First-principles data

## 8-formula-unit BaTiO3 perovskite supercell with 1 Ca substituted for Ba, R3m, cell relaxed at zero pressure, pseudocubic frame with a ≤ b ≤ c
r2SCAN+rVV10 results
remark: not checked against measurements; functionals give different space groups; includes local shifts around the defects
mean Ti polar displacement ⟨ua⟩: 0.103 angstrom
average Ti polar off-centering along b: 0.103 angstrom
site-averaged Ti polar displacement δc: 0.103 angstrom

## 4-formula-unit SrTiO3 perovskite supercell with 3 Ba substituted for Sr, lowest arrangement found, (111) film at -2% biaxial strain, space group Pm, pseudocubic axes a ≤ b ≤ c
DFT (LDA) results
remark: not checked against measurements; functionals disagree on how polar it is; for one orientation of the dopants; omits the quantum motion that keeps real SrTiO3 non-polar; includes local shifts around the defects
mean Ti polar displacement ⟨ua⟩: 0.030 angstrom
average Ti polar off-centering along b: 0.035 angstrom
site-averaged Ti polar displacement δc: 0.035 angstrom

## rutile TiO2 with 1 Ti replaced by Sc and 1 by V in a supercell of 8 formula units, lowest-energy configuration found, relaxed to zero stress, space group P1, parent rutile axes with a ≤ b
r2SCAN+rVV10 results
remark: not checked against measurements; undoped rutile TiO2 comes out much too soft; includes local shifts around the defects
mean Ti polar displacement ⟨ua⟩: 0.009 angstrom
average Ti polar off-centering along b: 0.037 angstrom
site-averaged Ti polar displacement δc: 0.015 angstrom

## anatase TiO2:Lu (2 Lu replacing Ti, 1 O vacancy, 8-formula-unit cell), most favorable arrangement found, P1 symmetry, no external stress, a ≤ b in the ideal anatase frame
r2SCAN+rVV10 results
remark: not checked against measurements; the anatase cell is probably only metastable; the anatase cell is partly reconstructed; an anion lies between two sites, so this means little; includes local shifts around the defects
mean Ti polar displacement ⟨ua⟩: 0.052 angstrom
average Ti polar off-centering along b: 0.002 angstrom
site-averaged Ti polar displacement δc: 0.049 angstrom
ionic polarization P_ion (nominal charges): 13.9 μC/cm²

## (111) superlattice composed of the perovskites SrTiO3 and BaTiO3, 2 and 2 cation planes in turn, stress-free, space group Cm, pseudocubic axes a ≤ b ≤ c
r2SCAN+rVV10 results
remark: not checked against measurements; omits the quantum motion that keeps real SrTiO3 non-polar
mean Ti polar displacement ⟨ua⟩: 0.073 angstrom
average Ti polar off-centering along b: 0.074 angstrom
site-averaged Ti polar displacement δc: 0.083 angstrom

## rutile-phase TiO2 doped substitutionally with 2 Y in place of Ti and interstitially with 2 Li per 8 formula units, lowest-energy configuration found, relaxed to zero stress, space group C2, parent rutile axes with a ≤ b
DFT (LDA) results
remark: not checked against measurements; functionals disagree on how polar it is; undoped rutile TiO2 comes out much too soft; includes local shifts around the defects
mean Ti polar displacement ⟨ua⟩: 0.000 angstrom
average Ti polar off-centering along b: 0.000 angstrom
site-averaged Ti polar displacement δc: 0.040 angstrom

## perovskite SrTiO3 with 1 Y for Sr and 1 Al for Ti in 8 formula units, one quasi-random cell, stress-free, space group P1, pseudocubic axes a ≤ b ≤ c
DFT (LDA) results
remark: not checked against measurements; omits the quantum motion that keeps real SrTiO3 non-polar; includes local shifts around the defects
mean Ti polar displacement ⟨ua⟩: 0.011 angstrom
average Ti polar off-centering along b: 0.025 angstrom
site-averaged Ti polar displacement δc: 0.037 angstrom

## perovskite SrTiO3 with 1 Mg for Ti and 2 Ta for Ti in 8 formula units, lowest arrangement found, stress-free, space group P1, pseudocubic axes a ≤ b ≤ c
DFT (PBEsol) results
remark: not checked against measurements; its symmetry isn't settled; omits the quantum motion that keeps real SrTiO3 non-polar; includes local shifts around the defects
mean Ti polar displacement ⟨ua⟩: 0.027 angstrom
average Ti polar off-centering along b: 0.028 angstrom
site-averaged Ti polar displacement δc: 0.050 angstrom

## 4-formula-unit SrTiO3 perovskite supercell with 1 Zr substituted for Ti, coherent epitaxial (001) film on SrMoO3 substrate, space group P1, axes apc ≤ bpc
DFT (PBEsol) results
remark: not checked against measurements; for one orientation of the dopants; omits the quantum motion that keeps real SrTiO3 non-polar; includes local shifts around the defects
mean Ti polar displacement ⟨ua⟩: 0.070 angstrom
average Ti polar off-centering along b: 0.068 angstrom
site-averaged Ti polar displacement δc: 0.090 angstrom

## rutile cell of 16 TiO2 formula units with 2 Ti replaced with Al and 1 O atom removed, lowest arrangement found, (001) film at -2% biaxial strain, space group Fmm2, the ideal rutile cell's axes a ≤ b
r2SCAN+rVV10 results
remark: not checked against measurements; the rutile cell can't hold a distortion that may lower it; functionals disagree on whether it's polar; undoped rutile TiO2 comes out much too soft; includes local shifts around the defects
mean Ti polar displacement ⟨ua⟩: 0.031 angstrom
average Ti polar off-centering along b: 0.031 angstrom
site-averaged Ti polar displacement δc: 0.000 angstrom

## rutile cell of 8 TiO2 formula units with 2 Ti replaced with Al and 1 O atom removed, lowest-energy configuration found, (100) film under +2% biaxial strain, space group P1, ideal rutile axes
DFT (PBEsol) results
remark: not checked against measurements; undoped rutile TiO2 comes out much too soft; includes local shifts around the defects
mean Ti polar displacement ⟨ua⟩: 0.045 angstrom
average Ti polar off-centering along b: 0.051 angstrom
site-averaged Ti polar displacement δc: 0.064 angstrom

## perovskite BaTiO3 with 1 N for O and 1 F for O in 8 formula units, lowest arrangement found, stress-free, space group Cm, pseudocubic axes a ≤ b ≤ c
DFT (LDA) results
remark: not checked against measurements; includes local shifts around the defects
mean Ti polar displacement ⟨ua⟩: 0.013 angstrom
average Ti polar off-centering along b: 0.013 angstrom
site-averaged Ti polar displacement δc: 0.105 angstrom

## rutile TiO2, (111) film clamped to the lattice of RuO2, space group Cm, the ideal rutile cell's axes a ≤ b
DFT (LDA) results
remark: not checked against measurements; its symmetry isn't settled; undoped rutile TiO2 comes out much too soft
mean Ti polar displacement ⟨ua⟩: 0.000 angstrom
average Ti polar off-centering along b: 0.000 angstrom
site-averaged Ti polar displacement δc: 0.000 angstrom
ionic polarization P_ion (nominal charges): 0.1 μC/cm²

## 8-formula-unit CaTiO3 perovskite supercell with 1 Hf substituted for Ti, stress-free, space group P1, pseudocubic axes a ≤ b ≤ c
r2SCAN+rVV10 results
remark: not checked against measurements; functionals disagree on how polar it is; includes local shifts around the defects
mean Ti polar displacement ⟨ua⟩: 0.001 angstrom
average Ti polar off-centering along b: 0.037 angstrom
site-averaged Ti polar displacement δc: 0.042 angstrom

## perovskite SrTiO3 with 4 Ba for Sr in 8 formula units, one quasi-random cell, (001) film clamped to the lattice of SrVO3, space group P42mc, pseudocubic axes a ≤ b
DFT (PBEsol) results
remark: not checked against measurements; for one orientation of the dopants; omits the quantum motion that keeps real SrTiO3 non-polar; includes local shifts around the defects
mean Ti polar displacement ⟨ua⟩: 0.000 angstrom
average Ti polar off-centering along b: 0.000 angstrom
site-averaged Ti polar displacement δc: 0.271 angstrom

## 8-formula-unit perovskite SrTiO3 cell containing 1 Zn and 2 Ta in place of Ti atoms, stress-free P1 cell, most stable ordering found, pseudocubic frame with a ≤ b ≤ c
DFT (LDA) results
remark: not checked against measurements; its symmetry isn't settled; omits the quantum motion that keeps real SrTiO3 non-polar; includes local shifts around the defects
mean Ti polar displacement ⟨ua⟩: 0.002 angstrom
average Ti polar off-centering along b: 0.003 angstrom
site-averaged Ti polar displacement δc: 0.067 angstrom

## rutile TiO2 codoped with 1 Ca_Ti and 2 F_O per 16 f.u., lowest-energy configuration found, relaxed to zero stress, space group P1, parent rutile axes with a ≤ b
DFT (LDA) results
remark: not checked against measurements; the rutile cell can't hold a distortion that may lower it; undoped rutile TiO2 comes out much too soft; includes local shifts around the defects
mean Ti polar displacement ⟨ua⟩: 0.004 angstrom
average Ti polar off-centering along b: 0.010 angstrom
site-averaged Ti polar displacement δc: 0.010 angstrom

## perovskite SrTiO3 with 1 Hf for Ti in 4 formula units, (110) film clamped to the lattice of SrRuO3, space group P1, pseudocubic axes a ≤ b
r2SCAN+rVV10 results
remark: not checked against measurements; for one orientation of the dopants; omits the quantum motion that keeps real SrTiO3 non-polar; includes local shifts around the defects
mean Ti polar displacement ⟨ua⟩: 0.046 angstrom
average Ti polar off-centering along b: 0.043 angstrom
site-averaged Ti polar displacement δc: 0.046 angstrom

## CaTiO3-based perovskite alloy with 1 Y on the Ca sublattice and 1 Al on the Ti sublattice per 8 formula units, single stress-free SQS cell, P1, axes apc ≤ bpc ≤ cpc
r2SCAN+rVV10 results
remark: not checked against measurements; includes local shifts around the defects
mean Ti polar displacement ⟨ua⟩: 0.004 angstrom
average Ti polar off-centering along b: 0.016 angstrom
site-averaged Ti polar displacement δc: 0.020 angstrom

## rutile cell of 16 TiO2 formula units with 2 Ti replaced with Al and 1 O atom removed, most stable configuration found, (101)-oriented film pseudomorphic on RuO2, P1 symmetry, axes of the ideal rutile cell
r2SCAN+rVV10 results
remark: not checked against measurements; the rutile cell can't hold a distortion that may lower it; for one orientation of the dopants; undoped rutile TiO2 comes out much too soft; includes local shifts around the defects
mean Ti polar displacement ⟨ua⟩: 0.034 angstrom
average Ti polar off-centering along b: 0.032 angstrom
site-averaged Ti polar displacement δc: 0.001 angstrom

## Mg-doped rutile TiO2 with 2 Mg replacing Ti and 2 O vacancies per 8 formula units, lowest-energy configuration found, relaxed to zero stress, space group P1, parent rutile axes with a ≤ b
r2SCAN+rVV10 results
remark: not checked against measurements; the rutile cell is probably only metastable; undoped rutile TiO2 comes out much too soft; includes local shifts around the defects
mean Ti polar displacement ⟨ua⟩: 0.120 angstrom
average Ti polar off-centering along b: 0.028 angstrom
site-averaged Ti polar displacement δc: 0.060 angstrom
ionic polarization P_ion (nominal charges): 15.5 μC/cm²

## 8-formula-unit SrTiO3 perovskite supercell with 4 Ba substituted for Sr, one SQS supercell, zero stress, Cc symmetry, apc ≤ bpc ≤ cpc
r2SCAN+rVV10 results
remark: not checked against measurements; omits the quantum motion that keeps real SrTiO3 non-polar; includes local shifts around the defects
mean Ti polar displacement ⟨ua⟩: 0.071 angstrom
average Ti polar off-centering along b: 0.071 angstrom
site-averaged Ti polar displacement δc: 0.085 angstrom

## perovskite BaTiO3, (001) film at -3% biaxial strain, space group P4mm, pseudocubic axes a ≤ b
DFT (PBEsol) results
remark: not checked against measurements
mean Ti polar displacement ⟨ua⟩: 0.000 angstrom
average Ti polar off-centering along b: 0.000 angstrom
site-averaged Ti polar displacement δc: 0.232 angstrom

## rutile-type TiO2–SnO2 superlattice with (110) interfaces, alternating 1 and 1 cation layers, stress-free, space group Pm, axes of the ideal rutile cell with a ≤ b
r2SCAN+rVV10 results
remark: not checked against measurements; undoped rutile TiO2 comes out much too soft
mean Ti polar displacement ⟨ua⟩: 0.124 angstrom
average Ti polar off-centering along b: 0.124 angstrom
site-averaged Ti polar displacement δc: 0.043 angstrom